DFT results

hexagonal B₈Hf₅In₂ (P6̄m2) by r²SCAN → density 10.73 g/cm³, cohesive energy 6.62 eV/atom, states at Fermi level 0.302 per eV per atom
orthorhombic Ba₂F₂Se₃Sn (Pnma) by HSE06 → calculated least direct gap 2.78 eV
ScRu2 (Fd-3m) by r²SCAN → volume 16.2 Å³ per atom
BiInO3 (R3c) by HSE06 → calculated least direct gap 4.44 eV